r2SCAN's harmonic phonons gives CuLuO2 (space group R-3m) a ΔEg(ZPR) at fixed lattice constants with r²SCAN phonons of -334 meV and a ΔEg(300 K) at fixed lattice parameters with r2SCAN phonons of -500 meV.
r2SCAN's harmonic phonons predicts that PKU-5 (Al4B6O15) has a ΔEg(ZPR) at fixed lattice constants with r²SCAN phonons of -962 meV and a ΔEg(300 K) at fixed lattice parameters with r2SCAN phonons of -1045 meV.